Se4SiTl2Zn(110) (I-42m, no. 121); r2SCAN; ionization energy: 4.85 eV
FMg7NaO9V2 (P4/mmm, no. 123); r2SCAN; density: 3.93 g/cm³; energy above competing phases: 52 meV/atom; cohesive energy: 5.22 eV/atom
Li8Nb7O24Ta (R3, no. 146); HSE06; computed band gap with spin-orbit coupling: 5.10 eV; density: 5.01 g/cm³; energy above competing phases: 1 meV/atom
AsSb3Sn2Zn2 (C2, no. 5); HSE06; computed band gap: 0.47 eV
Bi2Mg2Te5 (P-3m1); r²SCAN+rVV10; net moment: 0.00 μB/atom
GeSiC2 (P-4m2); r2SCAN; energy of formation: 0.05 eV/atom
orthorhombic AgInS2; r2SCAN; density: 4.83 g/cm³; energy above competing phases: -31 meV/atom; cohesive energy: 3.37 eV/atom; vs observed: AgInS2 (chalcopyrite, I-42d): density 5 g/cm³ (X-ray)
O6TiV2Zr (R3, no. 146); r²SCAN+U; computed height of the onset of absorption above the band gap: 0.11 eV; birefringence at 589 nm: 1.111; refractive index at 589 nm: 0.79